Simulation summary

- Si3C [P-4m2], +1.6% biaxial strain in the (001) plane: r2SCAN density of states within about 0.2 eV of the Fermi level 0.063 states/eV per atom, energy relative to the unstrained cell 5.737 meV/atom, mean in-plane stress, positive in tension 3.864 GPa
- TiWPtAl₃ [Amm2, No. 38]: GAM density of states within about 0.2 eV of the Fermi level 0.430 states/eV per atom
- AgCu₅ [R32, No. 155]: r2SCAN density of states within about 0.2 eV of the Fermi level 0.315 states/eV per atom, Drude plasma energy (mean over directions) 8.326 eV, Drude plasma energy (in the basal plane) 8.545 eV, Drude plasma energy (along c) 7.870 eV, resistivity times mean free path, ρλ (mean over directions) 7.544 10⁻¹⁶ Ω m², resistivity times mean free path, ρλ (in the basal plane) 7.081 10⁻¹⁶ Ω m²
- Ni3In [P63/mmc]: HSE06 density of states within about 0.2 eV of the Fermi level 0.380 states/eV per atom, spin polarisation near the Fermi level -34.86 %, largest spin moment on one atom 0.669 μB